Computed values

[HSE06 on HSE06+D3(BJ) geometries] amorphous HfO2/monolayer MoS2 stack, S atom (bonded to 3 Mo at 2.35 to 2.36 Å; 3.1 Å from the defect's centre; 1.6 Å into the monolayer MoS2 from the other interface) at an S vacancy (charge +1; spin moment 1 μB; 1.5 Å into the monolayer MoS2 from the interface) in a stack (remark: one small model of the interface): IAO partial charge on S in the ground state = -0.14 e